Simulation summary

| Crystal | Space group | Functional | Density [g/cm3] | ΔE vs. competing phases [meV atom⁻¹] | E_coh [eV/atom] | Density of states at the Fermi energy [per eV per atom] |
|---|---|---|---|---|---|---|
| Mg2IrAl | F-43m | DFT (r2SCAN) | 7.15 | 127 | 3.97 | 0.39 |